{"formula": "underdense amorphous InGaZnO4 of density 5.24 g/cm³", "case": "O atom (bonded to 2 Ga and 1 Zn; 2.99 Å from the defect) at interstitial H (charge +1; as a hydroxyl; nearest metals In at 2.4 Å, In at 2.6 Å, Ga at 2.9 Å, Ga at 3.0 Å and Zn at 3.2 Å)", "xc": "HSE06 on r2SCAN geometries", "remark": "such values missed their lab check; a learned potential made the glass", "C_Q (e²qQ/h) of ¹⁷O [MHz]": 5.50}